formula, symmetry, method, "energy of mixing ΔE_mix (reference states: TaNO and NbNO, both in space group C2/m) [meV per atom]"
monoclinic ordered Ta₀.₂₅Nb₀.₇₅NO, Cm, DFT (PBEsol), 4.037